Relaxed structures from a DFT study of a Ga vacancy near the interface of pseudomorphic Al0.5Ga0.5N on GaN(0001)

They can include metastable forms and reference structures, such as a clean host or a free molecule. Learned potentials proposed many of the starting structures, and made any amorphous part.

A periodic cell (Al40Ga119N160, charge +1), relaxed in r2SCAN:
319
Lattice="12.7344 0 0 0 11.0283 0 0 0 25.6158" pbc="T T T"
N 0.006 1.837 0.729
N 3.186 1.828 0.671
N 6.365 1.831 0.715
N 9.548 1.836 0.683
N 1.59 4.596 0.673
N 4.78 4.589 0.728
N 7.963 4.598 0.671
N 11.147 4.595 0.727
N 3.185 7.345 0.723
N 6.371 7.345 0.675
N 0.001 7.35 0.682
N 9.557 7.355 0.726
N 1.597 10.105 0.728
N 4.775 10.099 0.684
N 7.96 10.108 0.727
N 11.143 10.109 0.682
Ga 1.603 0.919 1.346
Ga 4.77 0.909 1.33
Ga 7.961 0.923 1.345
Ga 11.139 0.917 1.333
Ga 0.012 3.678 1.344
Ga 3.182 3.667 1.343
Ga 9.545 3.674 1.33
Ga 1.587 6.427 1.335
Ga 7.96 6.43 1.33
Ga 11.151 6.436 1.345
Ga 3.192 9.182 1.348
Ga 6.363 9.178 1.334
Ga 9.559 9.195 1.345
Ga 12.73 9.187 1.334
Ga 6.377 3.676 1.351
Ga 4.787 6.422 1.36
N 3.009 3.575 3.239
N 6.536 3.584 3.244
N 1.584 0.899 3.304
N 4.768 0.904 3.296
N 7.96 0.916 3.302
N 11.138 0.921 3.296
N 9.565 3.678 3.294
N 12.726 3.677 3.303
N 1.58 6.435 3.299
N 7.966 6.44 3.296
N 11.145 6.44 3.303
N 4.78 6.608 3.257
N 3.179 9.187 3.306
N 6.373 9.199 3.297
N 9.556 9.197 3.303
N 12.726 9.189 3.296
Ga 3.188 1.831 3.949
Ga 6.341 1.835 3.946
Ga 9.547 1.843 3.939
Ga 12.732 1.838 3.937
Ga 7.951 4.614 3.949
Ga 11.14 4.613 3.945
Ga 9.553 7.358 3.938
Ga 12.73 7.356 3.942
Ga 1.58 10.096 3.945
Ga 4.772 10.097 3.941
Ga 7.963 10.103 3.943
Ga 11.143 10.114 3.941
Ga 1.601 4.613 3.955
Ga 3.171 7.328 3.954
Ga 6.377 7.343 3.953
N 3.178 1.831 5.897
N 6.364 1.831 5.894
N 9.548 1.841 5.891
N 12.731 1.841 5.89
N 1.58 4.601 5.9
N 7.966 4.602 5.895
N 11.14 4.601 5.894
N 3.173 7.359 5.901
N 6.373 7.361 5.9
N 9.55 7.356 5.893
N 12.732 7.355 5.896
N 1.585 10.108 5.895
N 4.773 10.109 5.895
N 7.96 10.11 5.893
N 11.141 10.112 5.894
N 4.769 4.603 6.083
Ga 1.584 0.918 6.533
Ga 4.772 0.919 6.535
Ga 7.96 0.92 6.531
Ga 11.14 0.921 6.531
Ga 3.173 3.673 6.51
Ga 6.373 3.675 6.502
Ga 9.553 3.677 6.532
Ga 12.728 3.676 6.534
Ga 1.587 6.437 6.541
Ga 4.774 6.447 6.518
Ga 7.961 6.438 6.536
Ga 11.141 6.438 6.536
Ga 3.179 9.196 6.536
Ga 6.368 9.198 6.535
Ga 9.552 9.193 6.534
Ga 12.73 9.192 6.536
N 1.585 0.92 8.486
N 4.771 0.92 8.485
N 7.957 0.921 8.485
N 11.139 0.922 8.482
N 3.171 3.674 8.489
N 6.37 3.676 8.485
N 9.549 3.679 8.483
N 12.727 3.678 8.486
N 1.586 6.437 8.49
N 4.772 6.448 8.496
N 7.958 6.438 8.486
N 11.139 6.436 8.488
N 3.178 9.196 8.489
N 6.366 9.196 8.485
N 9.548 9.193 8.487
N 12.729 9.193 8.486
Ga 3.178 1.835 9.121
Ga 6.363 1.835 9.121
Ga 9.549 1.841 9.122
Ga 12.728 1.839 9.125
Ga 1.583 4.599 9.122
Ga 4.77 4.598 9.105
Ga 7.961 4.6 9.119
Ga 11.137 4.598 9.126
Ga 3.175 7.359 9.127
Ga 6.37 7.361 9.123
Ga 9.549 7.356 9.127
Ga 12.729 7.357 9.126
Ga 1.584 10.111 9.127
Ga 4.773 10.111 9.124
Ga 7.957 10.112 9.126
Ga 11.14 10.114 9.123
N 3.182 1.841 11.072
N 6.362 1.839 11.076
N 9.55 1.841 11.073
N 12.728 1.838 11.079
N 1.59 4.598 11.074
N 4.77 4.596 11.069
N 7.957 4.598 11.071
N 11.137 4.596 11.079
N 3.178 7.353 11.081
N 6.367 7.356 11.074
N 9.546 7.353 11.08
N 12.733 7.355 11.076
N 1.586 10.11 11.08
N 4.774 10.113 11.074
N 7.954 10.11 11.079
N 11.141 10.113 11.074
Ga 1.588 0.922 11.71
Ga 4.771 0.92 11.719
Ga 7.958 0.922 11.709
Ga 11.137 0.919 11.721
Ga 3.18 3.677 11.717
Ga 6.364 3.68 11.706
Ga 9.546 3.676 11.72
Ga 12.731 3.677 11.71
Ga 1.586 6.434 11.721
Ga 4.774 6.434 11.707
Ga 7.955 6.434 11.72
Ga 11.14 6.435 11.712
Ga 3.181 9.195 11.711
Ga 6.363 9.193 11.721
Ga 9.549 9.193 11.711
Ga 12.729 9.191 11.722
N 1.621 0.939 13.66
N 4.742 0.903 13.682
N 7.987 0.939 13.659
N 11.109 0.902 13.684
N 0.029 3.695 13.66
N 3.151 3.659 13.681
N 6.396 3.696 13.657
N 9.517 3.659 13.682
N 1.559 6.416 13.684
N 7.925 6.416 13.682
N 4.804 6.452 13.658
N 11.171 6.452 13.661
N 3.213 9.209 13.661
N 6.334 9.173 13.683
N 9.58 9.21 13.661
N 12.701 9.173 13.684
Al 3.182 1.839 14.266
Ga 6.366 1.84 14.279
Al 9.549 1.839 14.267
Ga 12.733 1.84 14.28
Al 1.59 4.596 14.266
Ga 4.774 4.597 14.279
Al 7.957 4.596 14.266
Ga 11.141 4.597 14.28
Ga 3.183 7.354 14.279
Al 6.365 7.353 14.266
Ga 9.55 7.354 14.28
Al 12.732 7.353 14.268
Ga 1.59 10.111 14.28
Al 4.774 10.11 14.267
Ga 7.958 10.111 14.28
Al 11.14 10.11 14.268
N 3.149 1.819 16.16
N 9.516 1.819 16.161
N 0.028 1.855 16.236
N 6.395 1.855 16.235
N 1.558 4.576 16.16
N 4.803 4.612 16.235
N 7.924 4.576 16.16
N 11.171 4.612 16.236
N 6.333 7.333 16.16
N 12.7 7.333 16.161
N 3.212 7.369 16.236
N 9.579 7.369 16.236
N 1.62 10.126 16.236
N 4.741 10.09 16.16
N 7.987 10.126 16.236
N 11.108 10.09 16.162
Al 1.595 0.921 16.801
Ga 4.766 0.914 16.806
Al 7.962 0.921 16.801
Ga 11.133 0.914 16.806
Al 0.003 3.678 16.802
Ga 3.174 3.671 16.806
Al 6.37 3.678 16.801
Ga 9.541 3.671 16.806
Ga 1.582 6.428 16.806
Al 4.779 6.435 16.801
Ga 7.949 6.428 16.806
Al 11.146 6.435 16.801
Al 3.187 9.193 16.801
Ga 6.358 9.185 16.805
Al 9.554 9.193 16.802
Ga 12.725 9.185 16.806
N 1.626 0.938 18.695
N 7.993 0.938 18.695
N 0.034 3.695 18.695
N 6.402 3.695 18.695
N 4.81 6.452 18.695
N 11.177 6.452 18.695
N 3.218 9.209 18.695
N 9.585 9.21 18.696
N 4.743 0.899 18.765
N 11.11 0.899 18.765
N 3.151 3.656 18.765
N 9.518 3.656 18.765
N 1.559 6.413 18.765
N 7.926 6.413 18.765
N 6.335 9.17 18.765
N 12.702 9.171 18.766
Ga 0.007 1.841 19.333
Al 3.178 1.833 19.332
Ga 6.374 1.841 19.332
Al 9.546 1.834 19.332
Al 1.587 4.591 19.332
Ga 4.782 4.598 19.332
Al 7.954 4.591 19.332
Ga 11.15 4.598 19.333
Al 6.362 7.348 19.332
Al 12.729 7.348 19.332
Ga 3.191 7.355 19.332
Ga 9.558 7.356 19.333
Ga 1.599 10.112 19.333
Al 4.77 10.104 19.331
Ga 7.966 10.112 19.333
Al 11.138 10.105 19.333
N 3.148 1.814 21.226
N 9.516 1.815 21.227
N 1.556 4.572 21.226
N 7.924 4.572 21.226
N 6.332 7.329 21.226
N 12.699 7.33 21.226
N 4.74 10.085 21.225
N 11.108 10.087 21.227
N 0.031 1.853 21.297
N 6.399 1.853 21.296
N 4.807 4.61 21.295
N 11.174 4.611 21.297
N 3.216 7.367 21.296
N 9.583 7.369 21.296
N 1.624 10.124 21.297
N 7.99 10.125 21.297
Al 1.596 0.918 21.862
Ga 4.767 0.909 21.858
Al 7.964 0.919 21.862
Ga 11.134 0.912 21.862
Al 0.004 3.676 21.862
Ga 3.175 3.668 21.858
Al 6.372 3.676 21.859
Ga 9.543 3.669 21.86
Ga 1.583 6.426 21.858
Al 4.78 6.432 21.86
Ga 7.952 6.427 21.857
Al 11.148 6.434 21.863
Al 3.188 9.189 21.862
Ga 6.359 9.182 21.86
Al 9.556 9.191 21.863
Ga 12.726 9.183 21.861
N 1.627 0.935 23.761
N 4.742 0.892 23.819
N 7.996 0.937 23.76
N 11.109 0.898 23.826
N 0.036 3.694 23.761
N 3.151 3.652 23.822
N 6.403 3.694 23.759
N 9.518 3.654 23.823
N 1.558 6.411 23.82
N 4.812 6.448 23.759
N 7.927 6.412 23.819
N 11.18 6.452 23.761
N 3.22 9.206 23.762
N 6.334 9.166 23.824
N 9.588 9.21 23.762
N 12.701 9.168 23.825
Ga 0.006 1.838 24.386
Al 3.183 1.83 24.388
Ga 6.37 1.835 24.378
Al 9.548 1.835 24.394
Al 1.591 4.592 24.388
Ga 4.78 4.592 24.378
Al 7.958 4.594 24.387
Ga 11.149 4.596 24.384
Al -0.001 7.349 24.393
Ga 3.189 7.348 24.381
Al 6.367 7.345 24.389
Ga 9.557 7.353 24.384
Ga 1.598 10.107 24.386
Al 4.774 10.102 24.394
Ga 7.964 10.109 24.385
Al 11.141 10.106 24.394

A periodic cell (Al40Ga119N160, charge +2, net moment 1 μB), relaxed in r2SCAN:
319
Lattice="12.7344 0 0 0 11.0283 0 0 0 25.6158" pbc="T T T"
N 3.171 1.812 0.677
N 6.359 1.847 0.735
N 9.54 1.836 0.681
N 12.727 1.833 0.72
N 1.563 4.597 0.676
N 4.771 4.593 0.74
N 7.937 4.591 0.691
N 11.133 4.594 0.724
N 3.189 7.341 0.734
N 6.354 7.338 0.691
N 12.73 7.345 0.68
N 9.549 7.351 0.725
N 1.59 10.102 0.724
N 4.769 10.104 0.685
N 7.954 10.108 0.727
N 11.136 10.105 0.678
Ga 3.168 3.667 1.054
Ga 1.571 0.906 1.326
Ga 4.781 0.906 1.32
Ga 7.956 0.92 1.342
Ga 11.122 0.91 1.323
Ga 9.529 3.672 1.328
Ga 12.711 3.665 1.326
Ga 1.586 6.442 1.318
Ga 7.951 6.429 1.331
Ga 11.14 6.435 1.335
Ga 3.188 9.185 1.34
Ga 6.361 9.178 1.33
Ga 9.55 9.191 1.337
Ga 12.72 9.183 1.319
Ga 6.356 3.683 1.401
Ga 4.779 6.42 1.4
N 1.577 0.922 3.29
N 4.76 0.939 3.291
N 7.956 0.916 3.303
N 11.136 0.915 3.29
N 0 3.666 3.29
N 6.417 3.656 3.326
N 9.555 3.678 3.294
N 1.607 6.41 3.289
N 7.971 6.441 3.297
N 11.153 6.435 3.298
N 4.787 6.489 3.325
N -0.001 9.183 3.288
N 3.178 9.194 3.303
N 6.369 9.2 3.296
N 9.556 9.191 3.298
Ga 3.165 1.754 3.939
Ga 9.543 1.841 3.922
Ga 12.713 1.829 3.926
Ga 6.368 1.856 3.918
Ga 1.518 4.62 3.938
Ga 7.949 4.609 3.918
Ga 11.124 4.605 3.92
Ga 3.204 7.34 3.919
Ga 6.376 7.343 3.918
Ga 9.556 7.357 3.923
Ga 12.73 7.354 3.928
Ga 1.585 10.088 3.921
Ga 4.779 10.096 3.924
Ga 7.964 10.109 3.918
Ga 11.139 10.108 3.926
N 4.684 4.544 4.396
N 4.826 4.625 5.596
N 0.002 1.841 5.882
N 3.19 1.838 5.871
N 6.369 1.83 5.886
N 9.555 1.844 5.885
N 1.601 4.602 5.87
N 7.981 4.613 5.887
N 11.154 4.605 5.878
N 0.012 7.351 5.883
N 3.179 7.358 5.885
N 6.393 7.364 5.887
N 9.562 7.355 5.885
N 1.591 10.111 5.879
N 4.778 10.115 5.884
N 7.971 10.11 5.882
N 11.149 10.111 5.884
Ga 1.563 0.899 6.532
Ga 4.793 0.91 6.537
Ga 7.984 0.903 6.526
Ga 11.139 0.914 6.526
Ga 9.581 3.676 6.526
Ga 12.707 3.667 6.531
Ga 7.983 6.447 6.537
Ga 11.148 6.441 6.529
Ga 1.592 6.454 6.539
Ga 3.179 9.215 6.529
Ga 6.387 9.217 6.526
Ga 9.561 9.19 6.527
Ga 12.73 9.19 6.527
Ga 3.04 3.592 6.571
Ga 6.533 3.596 6.554
Ga 4.791 6.615 6.555
N 1.598 0.924 8.474
N 4.777 0.921 8.476
N 7.961 0.923 8.477
N 11.148 0.922 8.475
N 0.009 3.679 8.474
N 3.196 3.682 8.459
N 6.365 3.683 8.457
N 9.556 3.679 8.474
N 1.596 6.433 8.476
N 4.781 6.427 8.457
N 7.967 6.438 8.481
N 11.149 6.435 8.479
N 0.005 9.193 8.476
N 3.187 9.19 8.477
N 6.37 9.193 8.475
N 9.555 9.194 8.48
Ga 3.191 1.824 9.133
Ga 6.37 1.828 9.129
Ga 9.558 1.84 9.123
Ga 12.733 1.837 9.128
Ga 1.584 4.608 9.133
Ga 4.785 4.599 9.123
Ga 7.978 4.608 9.127
Ga 11.145 4.6 9.128
Ga 0 7.359 9.126
Ga 3.176 7.357 9.13
Ga 6.388 7.361 9.127
Ga 9.56 7.359 9.128
Ga 1.591 10.107 9.128
Ga 4.781 10.106 9.126
Ga 7.966 10.11 9.127
Ga 11.147 10.113 9.123
N 0.001 1.838 11.073
N 3.188 1.843 11.067
N 6.366 1.841 11.07
N 9.555 1.84 11.068
N 1.6 4.596 11.067
N 4.775 4.595 11.059
N 7.962 4.596 11.065
N 11.144 4.594 11.074
N 0.007 7.354 11.069
N 3.186 7.35 11.07
N 6.369 7.353 11.066
N 9.552 7.352 11.076
N 1.593 10.11 11.074
N 4.779 10.113 11.068
N 7.958 10.109 11.074
N 11.148 10.112 11.069
Ga 1.593 0.92 11.715
Ga 4.777 0.918 11.726
Ga 7.964 0.92 11.712
Ga 11.142 0.918 11.723
Ga 0.002 3.676 11.715
Ga 3.185 3.677 11.726
Ga 6.372 3.678 11.714
Ga 9.552 3.674 11.723
Ga 1.592 6.435 11.726
Ga 4.78 6.435 11.714
Ga 7.961 6.434 11.724
Ga 11.147 6.435 11.714
Ga -0.001 9.191 11.724
Ga 3.187 9.193 11.714
Ga 6.368 9.191 11.724
Ga 9.555 9.193 11.713
N 1.625 0.938 13.658
N 4.745 0.902 13.68
N 7.99 0.938 13.656
N 11.113 0.902 13.681
N 0.034 3.695 13.658
N 3.155 3.659 13.68
N 6.398 3.695 13.655
N 9.52 3.659 13.68
N 1.563 6.415 13.681
N 4.808 6.45 13.655
N 7.928 6.415 13.679
N 11.175 6.452 13.658
N 3.216 9.208 13.657
N 6.336 9.171 13.68
N 9.583 9.209 13.658
N 12.705 9.172 13.681
Ga 0.002 1.839 14.285
Al 3.184 1.838 14.272
Ga 6.369 1.839 14.284
Al 9.551 1.838 14.27
Al 1.593 4.595 14.272
Ga 4.778 4.596 14.287
Al 7.96 4.596 14.27
Ga 11.145 4.596 14.284
Al 0.001 7.353 14.271
Ga 3.186 7.353 14.285
Al 6.368 7.352 14.27
Ga 9.553 7.354 14.282
Ga 1.594 10.11 14.284
Al 4.776 10.109 14.271
Ga 7.961 10.11 14.283
Al 11.143 10.11 14.27
N 3.15 1.819 16.163
N 9.516 1.818 16.16
N 0.029 1.855 16.238
N 6.395 1.855 16.237
N 1.559 4.575 16.163
N 4.803 4.611 16.238
N 7.924 4.575 16.161
N 11.171 4.611 16.237
N 6.332 7.332 16.161
N 12.701 7.332 16.162
N 3.213 7.368 16.237
N 9.579 7.368 16.235
N 1.621 10.126 16.237
N 4.741 10.09 16.161
N 7.987 10.126 16.235
N 11.109 10.089 16.161
Al 1.595 0.921 16.806
Ga 4.766 0.913 16.811
Al 7.962 0.92 16.804
Ga 11.132 0.913 16.809
Al 0.003 3.678 16.806
Ga 3.174 3.67 16.813
Al 6.37 3.678 16.806
Ga 9.541 3.67 16.808
Ga 1.582 6.427 16.811
Al 4.779 6.435 16.806
Ga 7.95 6.428 16.809
Al 11.145 6.435 16.804
Al 3.187 9.192 16.805
Ga 6.358 9.185 16.809
Al 9.554 9.192 16.804
Ga 12.725 9.185 16.809
N 1.625 0.938 18.701
N 7.99 0.937 18.697
N 0.033 3.695 18.7
N 6.398 3.695 18.7
N 4.808 6.45 18.7
N 11.174 6.452 18.697
N 3.216 9.208 18.698
N 9.582 9.209 18.697
N 4.74 0.899 18.77
N 11.107 0.899 18.767
N 3.149 3.656 18.773
N 9.515 3.656 18.766
N 1.557 6.412 18.77
N 7.924 6.413 18.766
N 6.332 9.17 18.767
N 12.7 9.17 18.767
Ga 0.003 1.84 19.333
Al 3.177 1.833 19.338
Ga 6.373 1.84 19.334
Al 9.542 1.834 19.334
Al 1.584 4.59 19.338
Ga 4.78 4.598 19.337
Al 7.952 4.592 19.334
Ga 11.145 4.598 19.334
Al 6.361 7.348 19.335
Al 12.726 7.348 19.333
Ga 3.189 7.355 19.334
Ga 9.554 7.355 19.335
Ga 1.597 10.11 19.334
Al 4.769 10.104 19.335
Ga 7.963 10.112 19.335
Al 11.134 10.104 19.333
N 3.145 1.816 21.238
N 9.509 1.816 21.229
N 1.553 4.572 21.238
N 7.918 4.573 21.228
N 6.329 7.329 21.229
N 12.694 7.329 21.228
N 4.737 10.085 21.23
N 11.102 10.086 21.228
N 0.025 1.852 21.298
N 6.395 1.854 21.299
N 4.801 4.61 21.307
N 11.167 4.611 21.298
N 3.212 7.368 21.299
N 9.576 7.367 21.299
N 1.619 10.122 21.299
N 7.985 10.125 21.3
Al 1.587 0.915 21.857
Ga 4.769 0.908 21.857
Al 7.959 0.918 21.864
Ga 11.125 0.91 21.858
Ga 3.172 3.669 21.861
Al 6.371 3.675 21.861
Ga 9.535 3.669 21.861
Al 12.728 3.674 21.857
Ga 1.579 6.432 21.856
Al 4.777 6.437 21.861
Ga 7.946 6.425 21.864
Al 11.14 6.433 21.861
Al 3.185 9.19 21.864
Ga 6.356 9.181 21.863
Al 9.549 9.19 21.862
Ga 12.719 9.183 21.858
N 1.617 0.93 23.759
N 4.741 0.892 23.827
N 7.986 0.938 23.765
N 11.099 0.896 23.823
N 0.022 3.692 23.759
N 6.4 3.693 23.762
N 9.506 3.654 23.827
N 1.553 6.416 23.825
N 7.918 6.409 23.829
N 4.808 6.453 23.763
N 11.172 6.451 23.762
N 3.216 9.205 23.765
N 6.329 9.164 23.829
N 9.58 9.208 23.761
N 12.693 9.167 23.824
N 3.144 3.652 23.855
Al 3.175 1.809 24.358
Ga 6.37 1.841 24.391
Al 9.539 1.834 24.392
Ga 12.726 1.833 24.373
Al 1.563 4.601 24.356
Ga 4.798 4.607 24.362
Al 7.949 4.591 24.402
Ga 11.132 4.597 24.378
Al 6.362 7.347 24.403
Al 12.723 7.35 24.388
Ga 3.189 7.351 24.389
Ga 9.548 7.353 24.382
Ga 1.59 10.1 24.378
Al 4.772 10.099 24.393
Ga 7.959 10.109 24.384
Al 11.132 10.104 24.389

A periodic cell (Al40Ga119N160, charge +3), relaxed in r2SCAN:
319
Lattice="12.7344 0 0 0 11.0283 0 0 0 25.6158" pbc="T T T"
N 3.179 1.803 0.667
N 6.362 1.849 0.733
N 9.543 1.836 0.678
N 12.732 1.837 0.721
N 1.558 4.607 0.666
N 4.793 4.606 0.709
N 7.938 4.59 0.688
N 11.134 4.595 0.724
N 3.191 7.342 0.732
N 6.355 7.337 0.687
N 9.548 7.353 0.722
N 12.727 7.351 0.675
N 1.594 10.104 0.724
N 4.773 10.1 0.68
N 7.956 10.11 0.723
N 11.135 10.111 0.674
Ga 3.183 3.676 0.814
Ga 1.577 0.909 1.309
Ga 4.79 0.901 1.3
Ga 7.96 0.92 1.336
Ga 11.124 0.913 1.317
Ga 9.527 3.671 1.317
Ga 12.714 3.669 1.309
Ga 7.952 6.428 1.322
Ga 11.137 6.438 1.326
Ga 1.584 6.452 1.298
Ga 3.191 9.185 1.331
Ga 6.368 9.174 1.318
Ga 9.55 9.193 1.331
Ga 12.717 9.19 1.303
Ga 6.355 3.684 1.391
Ga 4.781 6.419 1.39
N 1.583 0.929 3.286
N 4.793 0.906 3.28
N 7.957 0.917 3.3
N 11.143 0.927 3.288
N 0.004 3.667 3.285
N 6.386 3.668 3.328
N 9.539 3.672 3.287
N 7.972 6.434 3.291
N 11.149 6.436 3.295
N 1.593 6.455 3.279
N 4.785 6.459 3.324
N 3.183 9.191 3.302
N 6.383 9.176 3.288
N 9.558 9.194 3.294
N 12.721 9.203 3.276
Ga 9.543 1.839 3.923
Ga 12.714 1.831 3.941
Ga 6.379 1.861 3.924
Ga 7.937 4.608 3.917
Ga 11.083 4.607 3.918
Ga 3.214 7.338 3.924
Ga 6.379 7.324 3.916
Ga 9.547 7.361 3.923
Ga 12.697 7.396 3.928
Ga 4.809 10.05 3.925
Ga 1.574 10.062 3.921
Ga 7.966 10.107 3.917
Ga 11.128 10.122 3.927
Ga 3.2 1.489 4.026
Ga 1.298 4.781 4.026
N 4.664 4.524 4.367
N 4.823 4.616 5.561
N 0.002 1.842 5.888
N 3.19 1.824 5.882
N 6.369 1.829 5.886
N 9.555 1.844 5.883
N 1.587 4.609 5.881
N 7.979 4.611 5.883
N 11.152 4.603 5.874
N 0.009 7.354 5.88
N 3.18 7.357 5.885
N 6.392 7.359 5.883
N 9.56 7.355 5.882
N 1.59 10.11 5.876
N 4.781 10.112 5.882
N 7.97 10.109 5.88
N 11.148 10.112 5.883
Ga 7.988 0.9 6.532
Ga 11.133 0.912 6.535
Ga 9.575 3.674 6.532
Ga 7.983 6.445 6.541
Ga 11.143 6.442 6.535
Ga 3.18 9.216 6.537
Ga 6.393 9.211 6.533
Ga 9.56 9.189 6.531
Ga 12.724 9.193 6.537
Ga 1.546 0.889 6.559
Ga 4.815 0.899 6.563
Ga 3.043 3.593 6.555
Ga 6.537 3.594 6.561
Ga 12.688 3.658 6.559
Ga 1.592 6.477 6.564
Ga 4.793 6.618 6.562
N 3.194 3.681 8.439
N 1.596 0.922 8.485
N 4.778 0.918 8.485
N 7.961 0.922 8.478
N 11.147 0.922 8.477
N 0.006 3.677 8.485
N 6.364 3.682 8.457
N 9.555 3.679 8.475
N 1.595 6.435 8.486
N 4.779 6.426 8.457
N 7.967 6.437 8.48
N 11.148 6.434 8.479
N 0.005 9.193 8.478
N 3.187 9.19 8.478
N 6.37 9.191 8.476
N 9.555 9.193 8.479
Ga 3.191 1.825 9.139
Ga 6.374 1.828 9.14
Ga 9.557 1.84 9.132
Ga 12.729 1.835 9.144
Ga 1.585 4.607 9.139
Ga 4.784 4.598 9.125
Ga 7.977 4.608 9.134
Ga 11.14 4.602 9.14
Ga 3.179 7.358 9.142
Ga 6.389 7.359 9.134
Ga 9.559 7.359 9.134
Ga 12.729 7.36 9.138
Ga 1.591 10.103 9.142
Ga 4.782 10.102 9.138
Ga 7.966 10.109 9.134
Ga 11.145 10.113 9.131
N 0.001 1.838 11.08
N 3.188 1.845 11.067
N 6.367 1.841 11.074
N 9.555 1.84 11.071
N 1.601 4.595 11.067
N 4.774 4.594 11.057
N 7.961 4.596 11.067
N 11.143 4.595 11.079
N 0.006 7.354 11.074
N 3.187 7.35 11.075
N 6.369 7.352 11.068
N 9.551 7.351 11.077
N 1.593 10.109 11.08
N 4.779 10.112 11.073
N 7.958 10.109 11.076
N 11.148 10.112 11.072
Ga 1.594 0.921 11.723
Ga 4.777 0.919 11.732
Ga 7.965 0.92 11.719
Ga 11.141 0.917 11.732
Ga 0.002 3.677 11.723
Ga 3.185 3.677 11.734
Ga 6.371 3.679 11.719
Ga 9.551 3.674 11.731
Ga 1.592 6.434 11.733
Ga 4.78 6.434 11.72
Ga 7.961 6.433 11.73
Ga 11.145 6.436 11.723
Ga 3.188 9.193 11.724
Ga 6.369 9.191 11.731
Ga 9.555 9.192 11.719
Ga 12.733 9.191 11.733
N 1.626 0.939 13.662
N 4.745 0.902 13.683
N 7.99 0.939 13.66
N 11.113 0.902 13.685
N 0.035 3.695 13.662
N 3.155 3.659 13.683
N 6.398 3.696 13.658
N 9.52 3.659 13.683
N 1.563 6.414 13.684
N 4.808 6.449 13.658
N 7.928 6.415 13.682
N 11.176 6.452 13.663
N 3.216 9.208 13.663
N 6.337 9.171 13.683
N 9.583 9.21 13.66
N 12.705 9.173 13.686
Ga 0.003 1.839 14.29
Al 3.185 1.839 14.278
Ga 6.37 1.84 14.289
Al 9.552 1.839 14.274
Al 1.593 4.595 14.278
Ga 4.778 4.596 14.292
Al 7.96 4.596 14.274
Ga 11.145 4.597 14.289
Al 0.001 7.353 14.276
Ga 3.187 7.352 14.29
Al 6.368 7.352 14.274
Ga 9.553 7.354 14.287
Ga 1.594 10.111 14.29
Al 4.777 10.109 14.275
Ga 7.962 10.11 14.287
Al 11.143 10.11 14.275
N 3.151 1.82 16.168
N 9.518 1.819 16.163
N 0.031 1.855 16.242
N 6.396 1.856 16.241
N 1.56 4.575 16.168
N 4.804 4.611 16.242
N 7.925 4.575 16.164
N 11.173 4.611 16.24
N 6.333 7.332 16.164
N 12.703 7.332 16.166
N 3.213 7.368 16.241
N 9.58 7.369 16.238
N 1.622 10.127 16.241
N 4.742 10.091 16.165
N 7.988 10.126 16.238
N 11.11 10.09 16.165
Al 1.597 0.922 16.81
Ga 4.767 0.914 16.814
Al 7.964 0.921 16.805
Ga 11.133 0.914 16.81
Al 0.005 3.679 16.81
Ga 3.175 3.671 16.817
Al 6.371 3.679 16.809
Ga 9.542 3.67 16.809
Ga 1.583 6.427 16.814
Al 4.78 6.435 16.809
Ga 7.951 6.428 16.809
Al 11.146 6.436 16.806
Al 3.188 9.193 16.806
Ga 6.359 9.185 16.81
Al 9.555 9.192 16.805
Ga 12.726 9.185 16.81
N 1.627 0.939 18.706
N 7.993 0.938 18.698
N 0.035 3.697 18.706
N 6.399 3.696 18.704
N 4.809 6.45 18.704
N 11.175 6.453 18.699
N 3.218 9.209 18.699
N 9.584 9.21 18.699
N 4.741 0.9 18.775
N 11.108 0.9 18.769
N 3.15 3.656 18.78
N 9.517 3.656 18.767
N 1.558 6.412 18.775
N 7.926 6.414 18.767
N 6.334 9.171 18.768
N 12.701 9.171 18.769
Ga 0.003 1.84 19.331
Al 3.179 1.835 19.34
Ga 6.376 1.84 19.33
Al 9.544 1.835 19.332
Al 1.586 4.591 19.34
Ga 4.781 4.598 19.337
Al 7.955 4.594 19.331
Ga 11.145 4.6 19.331
Al 6.365 7.35 19.331
Al 12.726 7.349 19.331
Ga 3.19 7.357 19.33
Ga 9.556 7.356 19.332
Ga 1.598 10.11 19.331
Al 4.771 10.104 19.332
Ga 7.965 10.113 19.332
Al 11.135 10.106 19.331
N 3.147 1.819 21.249
N 9.511 1.817 21.229
N 1.557 4.572 21.249
N 7.923 4.575 21.226
N 6.333 7.331 21.226
N 12.694 7.331 21.228
N 4.739 10.084 21.23
N 11.103 10.088 21.228
N 0.026 1.853 21.299
N 6.399 1.853 21.297
N 4.802 4.61 21.316
N 11.168 4.613 21.298
N 3.213 7.371 21.297
N 9.578 7.369 21.299
N 1.621 10.123 21.299
N 7.987 10.126 21.299
Al 1.585 0.913 21.849
Ga 4.777 0.905 21.848
Al 6.379 3.673 21.849
Al 12.724 3.673 21.849
Ga 1.58 6.44 21.846
Al 4.78 6.444 21.849
Al 7.962 0.918 21.859
Ga 11.126 0.911 21.852
Ga 3.174 3.671 21.859
Ga 9.537 3.67 21.855
Ga 7.949 6.427 21.858
Al 11.14 6.435 21.856
Al 3.186 9.192 21.858
Ga 6.361 9.182 21.856
Al 9.551 9.191 21.857
Ga 12.72 9.185 21.852
N 1.613 0.927 23.755
N 4.75 0.887 23.821
N 7.99 0.939 23.763
N 11.101 0.898 23.822
N 0.017 3.691 23.755
N 6.413 3.69 23.752
N 9.509 3.654 23.826
N 1.552 6.426 23.82
N 7.92 6.409 23.827
N 4.812 6.467 23.752
N 11.172 6.452 23.76
N 3.218 9.207 23.764
N 6.335 9.165 23.826
N 9.582 9.21 23.759
N 12.693 9.171 23.823
N 3.147 3.655 23.896
Al 3.18 1.783 24.333
Al 1.542 4.618 24.332
Ga 4.833 4.628 24.325
Ga 6.377 1.84 24.381
Al 9.542 1.835 24.386
Ga 12.725 1.833 24.364
Al 7.957 4.593 24.395
Ga 11.128 4.6 24.371
Ga 3.192 7.355 24.379
Al 6.368 7.352 24.395
Ga 9.548 7.356 24.374
Al 12.719 7.356 24.378
Ga 1.589 10.097 24.369
Al 4.778 10.095 24.384
Ga 7.962 10.111 24.376
Al 11.131 10.108 24.381
